DFT results

zero-bias MIM junction of FE ZrO2(111) (Pca2_1) with Ru(0001) on both sides, 8 cation planes thick, hcp Ru strained to fit the film, abrupt single-domain model, polarization counted from cubic fluorite | RPBE on r2SCAN+rVV10 geometries (remark: not checked against measurements) | out-of-plane electric field Ez inside the film (negative if antiparallel to P): 1.1 MV/cm
bare AlN(10-10), ordered monolayer of the carboxylic acid C12H24O2 (R-COOH → RCOO* + H*, R = undecyl, H* on a surface anion), 4.32 molecules per nm², 2 per cell | BEEF-vdW on rev-vdW-DF2 geometries (remark: not checked against measurements) | grafting energy per molecule from the vapour onto the ungrafted surface (favourable when negative): -4.60 eV
initially clean Mo(110) with 10.7 Cl atoms added per nm², recoil ejection of Cl from the surface, kick along the outward normal to the Cl atom, which has 1 Cl-Mo bond to the surface and is outermost, 0.84 nm² cell at 0 K, one trajectory after a recoil of 3.488 eV | r2SCAN molecular dynamics | magnetization integrated over the atomic spheres of the Cl at 13.78 fs: 0.00 μB | magnetization integrated over the atomic spheres of the Cl at 25.92 fs: 0.00 μB | magnetization integrated over the atomic spheres of the Cl at 43 fs: 0.00 μB | magnetization integrated over the atomic spheres of the Cl at 63.5 fs: 0.00 μB | magnetization integrated over the atomic spheres of the Cl at 83.49 fs: 0.00 μB | magnetization integrated over the atomic spheres of the Cl at 110.01 fs: 0.37 μB
monoclinic hafnium dioxide (space group P21/c), tungsten at the hafnium position neighboring a hafnium-site vacancy, net spin 1 μB at charge -1 and 0 μB at charge -2 | r2SCAN meta-GGA (remark: one charge is never the lowest (negative U); this method missed its lab check) | (−/2−) double acceptor level above the valence band: 0.74 eV | (−/2−) double acceptor level below the conduction band: 3.84 eV
Zn-doped wurtzite BeO with Zn on 25% of cation sites, stress-free, one quasi-random Be36Zn12O48 cell, single domain | r2SCAN meta-GGA (remark: not checked against measurements) | e33: 0.55 C/m2 | e31: -0.32 C/m2 | e15: -0.16 C/m2 | effective thin-film piezoelectric coefficient e31,f: -0.48 C/m2
wurtzite-type Zn0.67Mg0.33O containing Ti at 4.17% of cation sites and charge-balancing cation vacancies at 4.17% of cation sites, stress-free, one quasi-random Zn28Mg16Ti2O48 cell | r2SCAN+rVV10 | effective coordination number of O: 3.8 | mean bond distance of O to its bonded neighbours: 1.962 Å
La_i in amorphous Ta39Al14N47, relaxed from the largest voids, mean over sites | r2SCAN meta-GGA (remark: a learned potential made the glass) | q_Bader(La) at the energy minimum: 1.63 e | Bader volume of La at rest: 18.0 Å³ | μ(La) at the equilibrium site: 0 μB | first-neighbour distance of the La atom at its local energy minimum: 2.43 Å
In dangling bond with two P and one O back bonds near the interface between HfO2 and In-terminated InP(001), 0.9 Å into the InP from interface 2, the lower cation-terminated (001) face of InP against HfO2, total charge +1, reaction: In-H → bare In + H in a nearby bond | HSE06 hybrid DFT (remark: one path at one site in one model; an end point may not be fully relaxed; the products have a lower arrangement; not checked against measurements) | final-state energy relative to the neutral passivated site and a hole at the InP valence-band maximum: -0.32 eV
elementary step Si3H8* → SiH3SiHSiH3* + H* on the Si termination of NbSi2(10-12) at 6.5 nm⁻² Br precoverage, 1.53 nm² cell | harmonic transition-state theory on optB88-vdW//rev-vdW-DF2 (remark: the same calculation in rev-vdW-DF2 missed its lab check on clean surfaces' barriers; the surface itself rearranges; an adsorbed state may be short-lived; the layer rearranges into a higher form than its reference, and a lower one may exist; the barrier may be far too high, as the top wasn't joined to the reactant; getting through the layer probably has a higher barrier; no saddle, as the path falls straight to the products) | log10 of the forward rate constant in s⁻¹ at 200 °C: -2.4 | log10 of the forward rate constant in s⁻¹ at 300 °C: -0.2 | log10 of the forward rate constant in s⁻¹ at 400 °C: 1.4
polar Pca2₁ phase of ZrO2 with 6.25 cat.% Ba and compensating vacancies on 3.12% of O sites, (001) film at +2% biaxial strain, one quasi-random Zr30Ba2O62 cell, lowest unconstrained path found for polarization reversal in 32 formula units | DFT-LDA (remark: not checked against measurements) | energy barrier for polarization reversal: 35.7 meV per formula unit
zinc-blende CdTe (space group F-43m), P on Te's site, charge -1, atom: Te with 4 Cd at 2.83 to 2.90 Å, 4.6 Å from the defect | HSE06 ΔSCF on r2SCAN geometries (remark: such values missed their lab check, which had only other elements) | Te 3d core-level binding energy shift from the defect-free crystal: -0.31 eV
O-deficient orthorhombic Pca2_1 ZrO2 with uncompensated vacancies on 3.12% of the O sites, (001) film at -2% biaxial strain, Zr32O62 cell, lowest unconstrained path found for polarization reversal in 32 formula units | r2SCAN meta-GGA (remark: not checked against measurements; the path passes a structure below both polar states; a path that begins at a vacancy wasn't tried) | energy barrier for polarization reversal: 29.8 meV per formula unit
Al substituting for Co at the coincidence interface of Si-terminated CoSi2(111) with N-terminated wurtzite AlN(000-1), one solute atom per 1.10 nm², matched at 9:13 surface cells, rotated by 13.9°, AlN strained by 0.7% and 0.7% | r2SCAN meta-GGA (remark: not checked against measurements; an idealized interface, with no sites tried inside the AlN) | minimum segregation energy over all sites, relative to a substitutional site in bulk CoSi2 (negative if bound): -2.09 eV
V-substituted SiGe (F-43m, 3.12% V occupancy on the Si site, 7.3×10²⁰ cm⁻³), ordered alloy, periodic array of neutral dopants, at the undoped r2SCAN lattice, no spin-orbit coupling | HSE06 on r2SCAN geometries (remark: this method missed its lab check) | calculated change in Eg on adding as many holes to the undoped host in jellium: -0.006 eV | optical effective mass for the same hole doping modelled by a uniform neutralising background instead of dopants: 0.321 m₀ | unscreened plasma energy of the pristine host with as many holes and a uniform compensating background charge: 1.77 eV
amorphous 1:3:2 indium-gallium-zinc oxide, In atom (bonded to 5 O; to 6 O without the defect; 2.44 Å from the defect) at an O vacancy with one H 2.1 Å away (charge -1; as H on metal; the missing O was bonded to 1 In, 1 Ga and 1 Zn; the metals nearest to the vacant site are Zn at 1.5 Å, Ga at 1.6 Å, In at 2.4 Å, Ga at 3.1 Å and Zn at 3.3 Å) | r2SCAN meta-GGA (remark: not checked against measurements; a learned potential made the glass; the structure isn't a minimum in HSE06; metals trap two of the electrons, and in HSE06 such forms are almost never as stable as charge +1; without the cell's charged background, about 0.2 eV higher per unit of positive charge; with the core hole its sign may differ) | initial-state contribution to the In 1s binding energy shift from the average over In atoms in the defect-free film: 0.38 eV | initial-state In 1s core-level shift (CLS) from the same atom's binding energy in the pristine structure: 0.33 eV
indium zinc oxide (amorphous, 2 In per 1 Zn), H atom (of a hydroxyl; nearest O at 1.000 and 2.70 Å; its O has Zn at 2.03 Å (which has 4 O), In at 2.17 Å (6 O), In at 2.40 Å (6 O); H at 1.49 Å) at two interstitial H from a split H2 (charge 0; as one H on metal and a hydroxyl; the metals nearest to either H are Zn at 1.6 Å, Zn at 2.4 Å, In at 2.5 Å, Zn at 2.6 Å and In at 2.7 Å) | HSE06 on r2SCAN geometries (remark: such values missed their lab check, which had only other elements; a learned potential made the glass) | ²H quadrupole coupling C_Q (eQV_zz/h): 0.204 MHz | EFG tensor asymmetry: 0.04